crystal & space group & case & method & calculated bandgap energy [eV] & experiment \\
\hline
Mg5S2Te4Zn & P3m1 & +1.2% biaxial strain in the (0001) plane & AM05 & 1.74 & - \\
GaScZr4 & Cmmm & - & HSE12s & 0.00 & - \\
Co2Ge2La & I4/mmm & on the lattice of LaAu2Ge2 & HSE & 0.00 & - \\
Cd2K2S4Sr & C2/m & on the lattice of K2SrZn2S4 & SCAN0 & 3.69 & - \\
BaZnO2 (barium zincate) & P3121 & - & HISS & 4.77 & - \\
body-centered cubic selenium hexafluoride & - & - & LDA+SOC & 4.36 & - \\
Al2PSb & Cm & - & HSE & 1.40 & - \\
GeLiRuTa & F-43m & - & HSE & 1.29 & - \\
SrGe2Br6 & C2/m & - & evGW0@r2SCAN & 4.01 & - \\
In3AlAs2Sb2 & Cmm2 & -1% uniaxial strain along [010] & mBJ & 0.62 & - \\
Mg3HgSe2Te2 & R3m & - & GGA-PBEsol & 0.42 & - \\
In3Al2N5 & Imm2 & - & GGA-PBEsol & 0.70 & Al0.40In0.60N (alloy, P63mc): optical gap = 2.3 eV (film, 298 K, apparent gap, high residual carrier concentration, optical transmittance) \\
LiMgPtP & F-43m & - & HSE & 0.00 & - \\
Al2CuPSe2 & I-4m2 & - & optB86b-vdW & 1.02 & - \\
S3Sr2Y & P-3m1 & - & HSEsol & 0.00 & - \\
InAl2BSb4 & P3m1 & - & HSE & 0.00 & - \\